orthorhombic GeZr₂O₆ [C222, no. 21] / GGA-PBE / mean electron effective mass 0.72 electron masses
orthorhombic Cd₂HgCl₆ [Immm, no. 71] / optB86b-vdW / mean electron effective mass 0.34 electron masses
trigonal MgZnTe₂ [P3m1, no. 156], +2.4% biaxial strain in the (0001) plane / LDA / mean electron effective mass 0.12 electron masses
orthorhombic Zn₅Se₃Te₂ [Imm2, no. 44], -1% uniaxial strain along [001] / PBE+D3(BJ) / mean electron effective mass 0.09 electron masses
monoclinic Cs₂Ge₂Br₃I₃ [Cm, no. 8], -2.4% biaxial strain in the (001) plane / GGA-PBEsol (remark: doubtful: the gap is so narrow that the bands may be inverted) / mean electron effective mass 0.14 electron masses
monoclinic LiNaCo₂O₄ [C2/m, no. 12] / RPBE (remark: doubtful) / mean electron effective mass 1.38 electron masses
Cs2TeSe2 [Cmc21], +1.6% uniaxial strain along [010] / PW91 / mean electron effective mass 0.55 electron masses
monoclinic BaPSe₃ [P2₁/c, no. 14], -0.8% uniaxial strain along [001] / GGA-PBE (remark: doubtful) / mean electron effective mass 1.00 electron masses
monoclinic MgCdZn₂Te₄ [Pm, no. 6] / GGA-PBEsol / mean electron effective mass 0.10 electron masses
monoclinic Sr₂HfZrO₆ [P2₁/c, no. 14] / r²SCAN / mean electron effective mass 0.69 electron masses
trigonal Cu₂InAlO₄ [P3̄m1, no. 164] / PW91 / mean electron effective mass 0.52 electron masses
trigonal Sc₂InN₃ [P3̄m1, no. 164], -1% uniaxial strain along [0001] / r²SCAN+D3(BJ) / mean electron effective mass 0.55 electron masses
TiSO5 [Pnma], +3% shear strain between [100] and [001] / GGA-PBE (remark: doubtful) / mean electron effective mass 1.14 electron masses
monoclinic GaB₄P₅ [Cm, no. 8] / GFN1-xTB (tight binding) (remark: doubtful) / mean electron effective mass 0.50 electron masses
tetragonal Cs₂SnGeBr₆ [P4/m, no. 83] / WC / mean electron effective mass 0.10 electron masses
ScAlN2 [R-3m], +3% uniaxial strain along [11-20], other dimensions held / rSCAN (remark: doubtful) / mean electron effective mass 0.39 electron masses
trigonal WMoSTe₃ [P3m1, no. 156], -1% uniaxial strain along [11-20] / rev-vdW-DF2 (remark: doubtful) / mean electron effective mass 0.51 electron masses
rhombohedral ScInGa₂O₆ [R3, no. 146], at 12 GPa / GGA-PBEsol / mean electron effective mass 0.31 electron masses
rhombohedral InBPSb [R3m, no. 160] / GGA-PBEsol / mean electron effective mass 0.32 electron masses
rhombohedral InGa₃P₄ [R3m, no. 160], +1.6% biaxial strain in the (11-20) plane / GGA-PBE / mean electron effective mass 0.09 electron masses
Ga5InN6 [P3m1], -1% biaxial strain in the (0001) plane / GGA-PBE / mean electron effective mass 0.12 electron masses
tetragonal BaAl₂HfO₆ [I4̄2m, no. 121] / GGA-PBEsol / mean electron effective mass 1.80 electron masses
rhombohedral BiSb₃S₃Te₃ [R3m, no. 160] / r²SCAN+D4 / mean electron effective mass 0.19 electron masses
SnSi4C5 [R3m] / GGA-PBE / mean electron effective mass 0.37 electron masses